Relaxed structures from a DFT study of interstitial Cr in HfZrO4 (P-1)

They can include metastable forms and reference structures, such as a clean host or a free molecule. Learned potentials proposed many of the starting structures, and made any amorphous part.

A periodic cell (CrHf12O48Zr12, net moment 2 μB), relaxed in DD-RSH-CAM with forces of up to 0.16 eV/Å left:
73
Lattice="-6.0065 5.1987 -5.2178 -6.0416 -5.2094 -5.2139 -3.3502 0.0228 10.493" pbc="T T T"
O -8.546 -0.886 -7.038
Zr -10.244 0.216 -6.72
Hf -7.387 -2.402 -6.301
Hf -7.315 2.778 -6.286
O -9.067 1.718 -6
O -10.924 -1.277 -5.328
O -6.252 -3.969 -5.082
O -11.368 1.268 -5.071
O -6.289 1.281 -5.106
O -8.141 -1.724 -4.421
O -8.09 3.48 -4.404
Hf -9.826 -2.825 -4.115
Hf -9.797 2.385 -4.118
Zr -12.049 -0.227 -3.681
Zr -6.912 -0.235 -3.709
O -8.607 0.88 -3.392
O -10.466 -1.357 -2.718
O -5.323 -1.344 -2.74
O -5.341 3.858 -2.707
O -5.813 -3.857 -2.462
O -10.901 1.335 -2.477
O -5.769 1.335 -2.494
O -7.633 -0.898 -1.816
O -2.481 -0.885 -1.781
O -12.721 -0.838 -1.759
O -7.636 4.317 -1.791
Zr -9.331 0.213 -1.509
Zr -4.215 0.187 -1.52
Zr -14.452 0.212 -1.438
Hf -6.453 -2.393 -1.069
Hf -6.447 2.812 -1.068
O -8.153 -3.482 -0.759
O -8.151 1.707 -0.781
O -3.046 1.699 -0.798
O -4.894 -1.264 -0.116
O -10.022 -1.246 -0.099
O -10.482 1.279 0.113
O -5.349 1.26 0.136
O -12.356 -1.714 0.841
O -7.196 -1.708 0.834
O -7.179 3.476 0.813
Hf -8.906 -2.805 1.118
Hf -8.922 2.403 1.108
Zr -11.188 -0.2 1.533
Zr -6.022 -0.192 1.546
Zr -0.905 -0.218 1.537
O -7.75 -4.336 1.845
O -7.752 0.882 1.816
O -2.603 0.892 1.846
O -12.907 0.867 1.854
O -9.652 -1.357 2.486
O -4.47 -1.347 2.514
O -9.373 3.792 2.634
O -10.196 1.406 2.69
O -9.975 -3.81 2.822
O -4.915 1.343 2.767
O -6.744 -0.848 3.488
Zr -8.662 0.209 3.603
Zr -3.324 0.232 3.742
Hf -5.52 -2.436 4.162
Hf -5.524 2.854 4.159
O -7.272 -3.465 4.466
O -7.257 1.768 4.462
O -9.217 -1.302 5.149
O -3.952 -1.279 5.132
O -9.113 3.941 5.202
Cr -6.743 0.04 5.251
O -4.403 1.314 5.373
O -6.337 -1.718 6.042
Hf -8.056 -2.821 6.355
Hf -8.055 2.458 6.366
Zr -4.901 -0.202 6.96
O -6.825 0.879 7.033
